Computed values

Li₂ReBr₆ in #162, 2D form, number of layers: 2 by HISS (remark: not the ground state) => magnetization M 0.33 Bohr magnetons per atom
SbNO in #9 by r2SCAN => directionally averaged hole effective mass (harmonic mean) 2.620 m₀, Hill shear modulus 10.77 GPa, polycrystalline Young's modulus (Hill) 27.93 GPa, Hill-averaged Poisson ratio 0.296, longitudinal sound velocity v_l (polycrystalline) 2.985 km/s, S-wave velocity of the polycrystalline material 1.606 km/s
Zr₂TiAl₃ in #194, neutral zirconium antisite on the titanium site, 36-atom cell, chemical potentials of the pure elements by r2SCAN => energy of formation 0.59 eV
SnCd3TeSe3 in Fmm2 by BEEF-vdW => electronic DOS in a window of about ±0.4 eV centered on the Fermi energy 0.180 states/eV per atom
NbMoSi₂C₄ in #156, indium substitutional on molybdenum, 1 in every 4 substituted by HSE06 (remark: doubtful: the average over energy may be far from the value at the Fermi level itself, and can even change the other way) => electronic DOS in a window of about ±0.4 eV centered on the Fermi energy 0.293 states/eV per atom
Ba₆RhSb₂ in #157, neutral barium monovacancy (11-fold site), 27-atom supercell by PBEsol (remark: doubtful: a label or description may not fit the structure that was computed) => electronic DOS in a window of about ±0.4 eV centered on the Fermi energy 0.770 states/eV per atom
Hf3TiAs4 in P3m1 by PET-OMat-S (machine-learned potential) => K_0 124 GPa
RbLiMoO₄ in #173 by r2SCAN (remark: doubtful) => electron band mass 4.92 m₀